Computed values

## single Hf dopant replacing a host atom 4.4 Å under the Mo(110) surface
rev-vdW-DF2 results
height of Hf above the clean surface's top atoms: -4.35 Å
displacement of Hf from the lattice site: 0.02 Å
distance from Hf to the nearest Mo: 2.77 Å
Bader charge of Hf: 1.03 e
largest displacement of a host atom: 0.07 Å

## single Hf_Si defect 3.2 Å beneath the Si-terminated Mo₃Si(110) surface
rev-vdW-DF2 results
height of Hf above the clean surface's top atoms: -3.14 Å
displacement of Hf from the lattice site: 0.09 Å
distance from Hf to the nearest Mo: 2.72 Å
Bader charge of Hf: 1.01 e
largest displacement of a host atom: 0.19 Å

## substitutional Hf at the Nb site 4.1 Å below the Si-terminated NbSi₂(101̄2) surface
rev-vdW-DF2 results
height of Hf above the clean surface's top atoms: -4.12 Å
displacement of Hf from the lattice site: 0.03 Å
distance from Hf to the nearest Si: 2.65 Å
distance from Hf to the nearest Nb: 3.19 Å
Bader charge of Hf: 1.20 e
largest displacement of a host atom: 0.05 Å

## substitutional Hf on the Si site 3.5 Å below the Ni-terminated δ-Ni₂Si(100) surface, axes b < a < c
rev-vdW-DF2 results
remark: metastable, as a structure with a displaced host atom lies lower
height of Hf above the clean surface's top atoms: -3.61 Å
displacement of Hf from the lattice site: 0.12 Å
distance from Hf to the nearest Ni: 2.47 Å
Bader charge of Hf: 1.37 e
largest displacement of a host atom: 0.26 Å

## Hf substituting for one Co atom at a depth of 0.1 Å in Co/Si-terminated CoSi(100)
rev-vdW-DF2 results
height of Hf above the clean surface's top atoms: 0.60 Å
displacement of Hf from the lattice site: 0.67 Å
distance from Hf to the nearest Si: 2.58 Å
distance from Hf to the nearest Co: 2.81 Å
Bader charge of Hf: 1.20 e
largest displacement of a host atom: 0.26 Å

## single Hf dopant replacing a host atom 2.1 Å under the Ru(0001) surface
rev-vdW-DF2 results
height of Hf above the clean surface's top atoms: -1.99 Å
displacement of Hf from the lattice site: 0.07 Å
distance from Hf to the nearest Ru: 2.64 Å
Bader charge of Hf: 1.43 e
largest displacement of a host atom: 0.11 Å

## single Hf_Al defect 5.8 Å beneath the Al-terminated RuAl(100) surface
rev-vdW-DF2 results
height of Hf above the clean surface's top atoms: -5.75 Å
displacement of Hf from the lattice site: 0.04 Å
distance from Hf to the nearest Ru: 2.66 Å
distance from Hf to the nearest Al: 3.00 Å
Bader charge of Hf: 1.42 e
largest displacement of a host atom: 0.11 Å